First-principles data

Q: What does HSE06 give for Pd7Li (space group Fm-3m)?
A: The density of states N(E) averaged over approximately EF ± 0.2 eV is 1.164 states/eV per atom.

Q: What does rev-vdW-DF2 give for Nb2Cr3Mo (space group R-3m) (+0.5% biaxial strain in the (0001) plane)?
A: The density of states N(E) averaged over approximately EF ± 0.2 eV is 1.276 states/eV per atom.

Task: estimate the LDA result for ScZrRuRh (space group F-43m).
Answer: density of states N(E) averaged over approximately EF ± 0.2 eV 0.359 states/eV per atom, mean Fermi velocity ⟨vF⟩ 4.131 10⁵ m/s, shear modulus (VRH average) 70.85 GPa, E_VRH 188.8 GPa, C11 293.5 GPa and C12 134.3 GPa

Task: estimate the PBEsol result for Y2Pt2Cu (space group Immm) (remark: doubtful: the average over energy may be far from the value at the Fermi level itself, and can even change the other way).
Answer: density of states N(E) averaged over approximately EF ± 0.2 eV 0.554 states/eV per atom

Q: What does HSE06 give for Zr4SiC2Sb (space group P-6m2)?
A: The density of states N(E) averaged over approximately EF ± 0.2 eV is 0.390 states/eV per atom.

Q: What does r2SCAN give for RuNi2Ga3 (space group P4/mmm)?
A: The density of states N(E) averaged over approximately EF ± 0.2 eV is 0.349 states/eV per atom.

Task: estimate the WC result for Au2SbCuIn2 (space group P-4m2).
Answer: density of states N(E) averaged over approximately EF ± 0.2 eV 0.326 states/eV per atom

Q: What does PBEsol give for ordered Ba0.5Ca0.5AuZn (space group P-3m1)?
A: The density of states N(E) averaged over approximately EF ± 0.2 eV is 0.602 states/eV per atom, the shear modulus (VRH average) is 15.00 GPa, the E_VRH is 41.09 GPa, the C11 is 90.49 GPa, the C12 is 55.75 GPa and the C13 is 39.09 GPa.

Q: What does optPBE-vdW give for Hf5Pt3 (space group P-4m2) (+1% uniaxial strain along [001])?
A: The density of states N(E) averaged over approximately EF ± 0.2 eV is 0.747 states/eV per atom, the ΔE vs. the undeformed cell is 1.636 meV/atom and the tension-positive uniaxial stress is 2.602 GPa.

Task: estimate the PBEsol+SOC result for Ti3TaIn2 (space group P-3m1).
Answer: density of states N(E) averaged over approximately EF ± 0.2 eV 0.770 states/eV per atom

Task: estimate the r2SCAN result for FeCuN (space group P4/nmm).
Answer: density of states N(E) averaged over approximately EF ± 0.2 eV 0.442 states/eV per atom, spin polarization around the Fermi energy -3.25 % and largest on-site spin moment 3.195 Bohr magnetons

Q: What does PBEsol give for ordered TiIn0.5Ga0.5 (space group P4/mmm)?
A: The density of states N(E) averaged over approximately EF ± 0.2 eV is 0.761 states/eV per atom and the mean Fermi velocity ⟨vF⟩ is 3.222 10⁵ m/s.

Q: What does r2SCAN give for ordered Ba0.5Sr0.5PtGe3 (space group Amm2) (-1% [001] uniaxial strain)?
A: The density of states N(E) averaged over approximately EF ± 0.2 eV is 0.319 states/eV per atom.

Task: estimate the LDA result for HfMnAu4 (space group C2/m).
Answer: density of states N(E) averaged over approximately EF ± 0.2 eV 0.407 states/eV per atom, spin polarization around the Fermi energy 26.24 % and largest on-site spin moment 3.863 Bohr magnetons

Q: What does r2SCAN-L give for La3AlO (space group Pm-3m)?
A: The density of states N(E) averaged over approximately EF ± 0.2 eV is 0.623 states/eV per atom.

Task: estimate the r2SCAN result for Ta2CrCu (space group Fm-3m).
Answer: density of states N(E) averaged over approximately EF ± 0.2 eV 0.771 states/eV per atom and mean Fermi velocity ⟨vF⟩ 3.135 10⁵ m/s